compound  space group  system  method  average DOS within approximately ±0.2 eV of the Fermi level [states/eV per atom]
MoW3 (0 1 0) surface  Cmmm  4.4 Å slab  r2SCAN  0.909